First-principles data

| Formula | Symmetry | Functional | Re εr at 633 nm wavelength | Absorptive part ε2 of the complex permittivity for 633 nm light |
|---|---|---|---|---|
| Sr3PdPt6B2 | R-3m, No. 166 | DFT (r2SCAN) | -6.3 | 15 |
| Ba5ZnIn4 | P4/mmm, No. 123 | DFT (r2SCAN) | -9.3 | 15 |
| TiCoAl2 | P4/mmm | DFT (r2SCAN) | 2.2 | 17 |
| Y4Sn3 | I-43d, No. 220 | DFT (r2SCAN) | 3.0 | 17 |
| Ca5Mg2Ga | Pbam | DFT (r2SCAN) | -9.4 | 8.2 |
| TaMoRhPt | Pmmm, No. 47 | DFT (r2SCAN) | 7.8 | 35 |
| CuGaO2 | I-42d, No. 122 | DFT (r2SCAN) | 2.9 | 1.6 |
| MgPt2 | I41/amd | DFT (r2SCAN) | -12 | 22 |
| Cu2AgZn6 | C2/m, No. 12 | DFT (r2SCAN) | -9.6 | 25 |
| Sn6SbTe3S2 | C2/m, No. 12 | r²SCAN+rVV10 | -5.2 | 47 |
| Pt2NbGa | P63/mmc | DFT (r2SCAN) | 23 | 24 |
| Zr2Sb | C2/m, No. 12 | DFT (r2SCAN) | 2.8 | 20 |
| Y2Pd5Zn5 | Pmmm, No. 47 | DFT (r2SCAN) | -8.5 | 10 |
| Zr4Ir7Ga6 | Im-3m, No. 229 | DFT (r2SCAN) | 19 | 30 |
| Hf4C3As | P63/mmc, No. 194 | DFT (r2SCAN) | 0.96 | 11 |
| PdGeTe4 | P2/m, No. 10 | r²SCAN+rVV10 | -29 | 21 |
| Zr2RhPt3Si4 | P-4m2, No. 115 | DFT (r2SCAN) | 10 | 23 |
| NbAuZnAl | Pmmm, No. 47 | DFT (r2SCAN) | 5.3 | 14 |
| AuAlSn | C2/m, No. 12 | DFT (r2SCAN) | -21 | 38 |
| Ta2Pt9Zn | P4/mmm, No. 123 | DFT (r2SCAN) | 16 | 33 |
| TiIrZn2 | Pmmn, No. 59 | DFT (r2SCAN) | -0.12 | 28 |
| Ru2Ge | Pnma, No. 62 | DFT (r2SCAN) | -0.25 | 33 |
| WPd6Pt | Amm2, No. 38 | DFT (r2SCAN) | -3.7 | 29 |
| Ni4Rh | I4/mmm, No. 139 | DFT (r2SCAN) | -18 | 24 |